First-principles data

tetragonal Y₄AsSe₃ (space group I4/mmm) by r2SCAN meta-GGA → spectral reflectance R(λ) at 450 nm 14 %, spectral reflectance R(λ) at 550 nm 9 %, spectral reflectance R(λ) at 633 nm 54 %, spectral reflectance R(λ) at 650 nm 62 %
tetragonal SrAu₂S₂ (space group I4₁/amd) by r2SCAN+rVV10 → ΔE(VB1–VB2) 0.00 eV
tetragonal Hf₅Fe₄In (space group P4/mmm) by r2SCAN meta-GGA → largest local spin moment inside an integration sphere 1.45 Bohr magnetons
monoclinic Rb₃Nb₆SBr₁₇ (space group C2/c) by r2SCAN+rVV10 → V_zz at the S nucleus -1.12 ×10²¹ V/m², asymmetry parameter of the electric field gradient at S 0.00, size of the S NMR quadrupolar coupling C_Q 1.88 MHz, highest NQR transition frequency for S 0.939 MHz
monoclinic CaEu(CN₂)Cl₂ (space group Cm) by r2SCAN meta-GGA → size of the Eu NMR quadrupolar coupling C_Q 93.8 MHz, highest NQR transition frequency for Eu 28.1 MHz, V_zz at the C nucleus -4.22 ×10²¹ V/m², asymmetry parameter of the electric field gradient at C 0.04
rhombohedral Rb₃Bi₃USe₈ (space group R3̄m) by r2SCAN+rVV10 → largest local spin moment inside an integration sphere 2.01 Bohr magnetons
orthorhombic TiCuAu₄ (space group Pmmm) by r2SCAN meta-GGA → logarithmic derivative of the magnetic moment with respect to volume 2.48, bulk modulus 151 GPa
triclinic IrCu₇Zn₄ (space group P1̄) by r2SCAN meta-GGA → electronic density of states N(E_F) with SO coupling 0.29 per eV per atom, cohesion energy calculated with SO coupling 3.37 eV atom⁻¹
monoclinic disilver oxalate (space group P2₁/c) by r2SCAN meta-GGA → second-order elastic constant C44 20.6 GPa, second-order elastic constant C55 10.8 GPa, second-order elastic constant C66 40.4 GPa, second-order elastic constant C15 2.7 GPa, second-order elastic constant C25 2.7 GPa, second-order elastic constant C35 15.1 GPa
monoclinic Na₃Sc₂SbTe₆ (space group C2/m) by r2SCAN+rVV10 shifted to the HSE06 gap → n(589 nm, E ⊥ ab) 3.18, refractive index n_b at 589 nm 4.29, refractive index at 589 nm for light polarized along a 4.32
trigonal CaAcOsO₆ (space group P312), 189Os nuclear gamma resonance (NGR) spectrum by r2SCAN meta-GGA → Os isomer shift relative to a ¹⁸⁹Ir source -1.82 mm/s
orthorhombic CeHf₂N₄ (space group Cmcm) by r2SCAN meta-GGA → V_zz at the Hf nucleus 8.05 ×10²¹ V/m², asymmetry parameter of the electric field gradient at Hf 0.98, size of the Hf NMR quadrupolar coupling C_Q 656 MHz, highest NQR transition frequency for Hf 126 MHz
tetragonal SrCuSb (space group I4₁md) by r2SCAN+rVV10 → imaginary part of the interband dielectric function at 3 eV 9.3, imaginary part of the interband dielectric function at 5 eV 7.8
triclinic Pb₃FeF₉·H₂O (space group P1̄) by r2SCAN+U → energy separation to the next valence band of the same spin 0.02 eV
hexagonal LaNi₄Al (space group P6̄m2) by r2SCAN meta-GGA → V_zz at the La nucleus 7.56 ×10²¹ V/m², asymmetry parameter of the electric field gradient at La 0.00, size of the La NMR quadrupolar coupling C_Q 37.7 MHz, highest NQR transition frequency for La 8.07 MHz, V_zz at the Al nucleus -3.11 ×10²¹ V/m², asymmetry parameter of the electric field gradient at Al 0.00
Li3PaPu3S8 (space group R-3m) by r2SCAN meta-GGA → formation enthalpy -1.91 eV atom⁻¹
CsRbCo2Cl6 (space group C2/c) by r2SCAN+U+rVV10 → 5p orbital population per Cs atom (occupied states) 6.0, DOS-weighted average of E − E_VBM over occupied Cs 5p states -6.31 eV, 4p orbital population per Rb atom (occupied states) 6.0, DOS-weighted average of E − E_VBM over occupied Rb 4p states -8.67 eV, 3d orbital population per Co atom (occupied states) 7.2, DOS-weighted average of E − E_VBM over occupied Co 3d states -2.81 eV
monoclinic Li₂CoF₅ (space group C2/c) by r2SCAN+U → E above hull 4 meV atom⁻¹, mass per unit volume 3.42 g cm⁻³
orthorhombic Zr₆VIr₅ (space group Cmmm) by r2SCAN meta-GGA → 4d orbital population per Zr atom (occupied states) 3.0, barycentre of the filled part of the Zr 4d band referenced to the Fermi energy -3.10 eV, 3d orbital population per V atom (occupied states) 4.1, barycentre of the filled part of the V 3d band referenced to the Fermi energy -1.05 eV, 5d orbital population per Ir atom (occupied states) 8.0, barycentre of the filled part of the Ir 5d band referenced to the Fermi energy -3.53 eV
Mg3Ag2Zn4 (space group C2/m) by r2SCAN meta-GGA → real part of the relative permittivity at 633 nm -19, ε_2 at 633 nm 28
triclinic C₁₆H₁₈AuCl₂NO₂ (space group P1̄) by r2SCAN+rVV10 → average net Bader charge per N atom -1.29 e, average net Bader charge per H atom 0.06 e, average net Bader charge per Au atom 0.70 e, average net Bader charge per C atom 0.15 e, average net Bader charge per O atom -1.23 e, average net Bader charge per Cl atom -0.25 e
rhombohedral iron(III) phosphinate (space group R3̄) by r2SCAN+rVV10 → incompressibility 25 GPa
Cs3TlV2O8 (space group P-3m1) by r2SCAN meta-GGA → electron effective mass in the ab plane 7.1 m₀
orthorhombic Zr₂RhCu (space group Amm2) by r2SCAN meta-GGA → 4d orbital population per Zr atom (occupied states) 3.0, barycentre of the filled part of the Zr 4d band referenced to the Fermi energy -2.29 eV, 4d orbital population per Rh atom (occupied states) 8.3, barycentre of the filled part of the Rh 4d band referenced to the Fermi energy -3.14 eV, 3d orbital population per Cu atom (occupied states) 9.6, barycentre of the filled part of the Cu 3d band referenced to the Fermi energy -3.74 eV